crystal, symmetry, system, functional, remark, result
Zr₃TiNb₂Ge₄, Amm2, +6.75% shear strain between [001] and [010], BEEF-vdW, -, N(E) within ~0.2 eV of EF 0.506 states/eV per atom
RuF₂Cl₂, Cmmm, -, HISS, not the ground state, calculated Eg 3.41 eV
Ca₂CdZnSe₄, I4̄2m, -, PET-OMat-S (machine-learned potential), -, formation enthalpy -1.18 eV per atom
Al₄ZrTi₂O₁₂, R3̄, -3% uniaxial strain along [11-20], DFT (r2SCAN), doubtful, hole effective mass (harmonic mean over directions) 1.035 m0
V₂MoAl, P4₂/mmc, -1.5% uniaxial strain along [110], MS-PBEl, -, N(E) within ~0.2 eV of EF 1.291 states/eV per atom
Y₂Sc₂O, P4/mmm, at 8 GPa, LAK, -, N(E) within ~0.2 eV of EF 0.894 states/eV per atom
C5H13Cl3N2Cd, P21, -, HSE06+D3, -, crystallographic density Dx 1.932 g/cc; average nearest-neighbor distance 1.275 Å; length of lattice vector a 6.975 Å; unit cell dimension b 8.269 Å; c-axis lattice parameter 9.846 Å; β (conventional cell) 104.4 degrees
MoAs₂ (molybdenum diarsenide), Cmc2₁, -, DFT (r2SCAN), -, length of lattice vector a 3.276 Å; unit cell dimension b 11.77 Å; c-axis lattice parameter 5.322 Å; crystallographic density Dx 7.957 g/cc; average nearest-neighbor distance 2.466 Å; minimum first-shell distance around As 2.404 Å
CrVZrN₃, P3m1, -, PET-OMat-S (machine-learned potential), -, C44 142.0 GPa; VRH Poisson's ratio 0.274; polycrystalline longitudinal sound velocity 7.615 km/s; transverse wave speed cT in a polycrystalline solid 4.248 km/s; Debye temperature from elastic wave velocities 656.7 K
MgCoPt₂B, P4/mmm, on the lattice of MgCoNi2B, vdW-DF, "doubtful: the average over energy may be far from the value at the Fermi level itself, and can even change the other way", N(E) within ~0.2 eV of EF 0.214 states/eV per atom
niobium trisulphide-I, P1̄, -, GFN1-xTB (tight binding), doubtful, atomic volume 16.2 Å3/atom
TaTi₂, Fd3̄m, -, hybrid DFT (HSE06), -, N(E) within ~0.2 eV of EF 0.876 states/eV per atom; degree of spin polarisation around EF -64.91 %; maximum local spin moment 0.960 μB
TaVAl6, Cmmm, +1% biaxial strain in the (010) plane, DFT (r2SCAN), -, atomic volume 15.3 Å3/atom
LuNbSe4, C2/c, +0.5% biaxial strain in the (001) plane, hybrid DFT (HSE06), -, "calculated direct gap Eg,dir 0.726 eV"
NbRu₅CoAl₅, I4̄m2, -, HSEsol+SOC, -, calculated Eg 0.00 eV
BaSrPbF₆, Imm2, +1% uniaxial strain along [100], PET-OMat-S (machine-learned potential), -, atomic volume 18.5 Å3/atom
K2HfRuO6, Fm-3m, -, r²SCAN-L, -, atomic volume 12.7 Å3/atom
karrooite (magnesium dititanate), Cmcm, "+1.6% biaxial strain in the (010) plane, other dimensions held", DFT-PBEsol, doubtful, hole effective mass (harmonic mean over directions) 1.096 m0
C₈H₁₂N₄, P1̄, at 0.5 GPa, rVV10, without LO-TO splitting, highest Γ-point phonon frequency 3077 1/cm
In₃P₂As, P4̄m2, P-4m2 order with 22% unlike pairs, B1WC, doubtful: it includes the strain energy of another functional's geometry, relative energy vs. the P4̄m2 ordering with 44% heteroatomic pairs -0.458 meV/atom
Al₃AsS₃, Cm, -, hybrid DFT (HSE06), -, ⟨d⟩ from the Al site to its 4 NNs 2.331 Å
LaPtPb₂Si, I4mm, +1.2% uniaxial strain along [110], hybrid DFT (HSE06), -, calculated Eg 0.00 eV
Al₅WCo₄, P4/mmm, -, r²SCAN+rVV10, -, atomic volume 12.0 Å3/atom
La₃In₄Ge₂, C2/m, -, OFR2, -, N(E) within ~0.2 eV of EF 0.380 states/eV per atom
SrTlAlSe4, P4/nbm, -, LAK, -, "calculated direct gap Eg,dir 1.319 eV"
Mg2GaAl3O8, R3m, -, hybrid DFT (HSE06), -, CBM effective mass 0.36 m0
Ru₆PtNi₂, P3̄m1, -, DFT-PBEsol, -, N(E) within ~0.2 eV of EF 1.266 states/eV per atom
GaAlS₃, Cmc2₁, -0.75% biaxial strain in the (010) plane, PBE0, -, "calculated direct gap Eg,dir 4.509 eV"
Ga₂B₄N₅As, P3m1, -, rVV10, -, atomic volume 10.9 Å3/atom
ordered Hf₀.₂₅Ti₀.₇₅Se₂, C2/m, at 0.5 GPa, DFT (r2SCAN), -, atomic volume 22.5 Å3/atom
TaWIrRh₅, Amm2, -, DFT (r2SCAN), -, crystallographic density Dx 15.57 g/cc; average nearest-neighbor distance 2.696 Å; length of lattice vector a 4.380 Å; unit cell dimension b 5.487 Å; c-axis lattice parameter 9.512 Å; ⟨d⟩ from the Rh site to its 12 NNs 2.723 Å
KAgHgS₂, C2/m, +3% biaxial strain in the (010) plane, DFT (r2SCAN), doubtful, hole effective mass (harmonic mean over directions) 0.356 m0